Calculated properties

barium plutonium americium oxide (Ba2PuAmO6) in Fm-3m
functional: r²SCAN
CBM effective mass: 3.20 m0

cesium cadmium palladium fluoride (Cs2CdPdF6) in I4/mmm
functional: r²SCAN
CBM effective mass: 3.00 m0

cesium lanthanum cerium sulfide (Cs2LaCeS4) in P-3m1
functional: r2SCAN+rVV10
CBM effective mass: 0.77 m0

C2H2F5N3S in P21/c
functional: r2SCAN+rVV10
CBM effective mass: 2.00 m0

C2H8N6O2 in Pna21
functional: r2SCAN+rVV10
CBM effective mass: 2.70 m0

C11H16N4O5 in P21
functional: r2SCAN+rVV10
CBM effective mass: 6.70 m0

C16H13NO4 in P-1
functional: r2SCAN+rVV10
CBM effective mass: 24.00 m0

cesium potassium magnesium chloride (Cs3KMg2Cl8) in P-3m1
functional: r2SCAN+rVV10
CBM effective mass: 0.44 m0

barium manganese uranium oxide (BaMnUO6) in P312
functional: r2SCAN+U
CBM effective mass: 10.00 m0

Ra2H3Cl in P-3m1
functional: r²SCAN
CBM effective mass: 0.56 m0

thallium uranium tin selenide (Tl2USnSe4) in P2/m
functional: r2SCAN+rVV10
CBM effective mass: 1.80 m0

strontium cadmium tantalum oxide (Sr3CdTa2O9) in C2
functional: r²SCAN
CBM effective mass: 2.30 m0

C4H6ClN3O4 in P21/c
functional: r2SCAN+rVV10
CBM effective mass: 4.00 m0

sodium gallium aluminum oxide (Na2GaAlO4) in I-4
functional: r²SCAN
CBM effective mass: 0.41 m0

cesium magnesium zinc chloride (Cs2MgZnCl6) in R-3m
functional: r2SCAN+rVV10
CBM effective mass: 0.56 m0

calcium molybdenum oxide (CaMoO3) in P-1
functional: r2SCAN+U
CBM effective mass: 1.90 m0

erbium chromium oxide (ErCrO4) in I41/a
functional: r2SCAN+U
CBM effective mass: 2.20 m0

scandium chromium bromide (ScCrBr6) in P-31c
functional: r2SCAN+U+rVV10
CBM effective mass: 20.00 m0

Cs2PS5 in P-1
functional: r2SCAN+rVV10
CBM effective mass: 4.40 m0

Li6NBrCl2 in C2/m
functional: r²SCAN
CBM effective mass: 0.45 m0

FeVAsO6 in P42nm
functional: r2SCAN+U
CBM effective mass: 7.10 m0

Cs2TcBr5Cl in I4mm
functional: r2SCAN+rVV10
CBM effective mass: 2.90 m0

thallium promethium samarium selenide (Tl2PmSmSe4) in P2/m
functional: r2SCAN+rVV10
CBM effective mass: 0.79 m0

BaCaGe in P4/nmm
functional: r²SCAN
CBM effective mass: 0.18 m0